Computed values

WSe2 monolayer/CoSi2(111) by r2SCAN+rVV10 with HSE06 band edges (remark: this method failed a lab check: a barrier's change between two contacts, against spectra) => n-SBH 1.465 eV, p-SBH 0.285 eV
ScGe(010) contact to VS4(11-1) by r2SCAN+rVV10 with HSE06 band edges (remark: this method failed a lab check: a barrier's change between two metals on one substrate) => n-SBH 0.68 eV, p-SBH 0.88 eV